Within a mean-field microkinetic model on r2SCAN+rVV10//rev-vdW-DF2 (worse than guessing on published processes), thermal ALD of Ir on Ir(211) using sequential pulses of Ir(EtCp)(COD), O3 and H2 (doses: 10 Pa for 2 s then 100 Pa for 10 s then 100 Pa for 10 s, with 5 s purges, cod: 1,5-cyclooctadiene) (remark: this model missed its lab check; every site acts as a step edge in the model; the precursor already loosens a ligand as it lands; the model has no sink for the precursor's carbon, so any that stays limits growth; near this end, the cycles swing, perhaps falsely, and their mean is taken) is found to have a minimum temperature of the ALD window, scanned from 50 to 400 °C of 350 °C.

Within a mean-field microkinetic model on RPBE//rev-vdW-DF2 (worse than guessing on published processes), MoSi2 deposited by thermal ALD (MoF6 pulse, then SiH3Cl pulse) on Mo/Si-terminated tetragonal MoSi2(110) (doses: 10 Pa for 2 s then 100 Pa for 10 s, with 5 s purges) (remark: this model missed its lab check; some by-products' volatility is assumed; saturation is unsure, as dense layers rebuild the surface; a dose's limit may be the assumed depth at some temperatures) is found to have a minimum temperature of the ALD window, scanned from 50 to 400 °C of 125 °C and an upper bound of the ALD temperature window, 50–400 °C scan of 400 °C.

thermal atomic layer deposition of Pt on Pt(111) using PtF6, HI and H2, pulsed in that order (doses: 10 Pa for 2 s then 100 Pa for 10 s then 100 Pa for 10 s, with 5 s purges) was studied in a mean-field microkinetic model on optB88-vdW//rev-vdW-DF2 (worse than guessing on published processes) (remark: this model missed its lab check), where its minimum temperature of the ALD window, scanned from 50 to 400 °C equals 50 °C and its upper bound of the ALD temperature window, 50–400 °C scan equals 175 °C.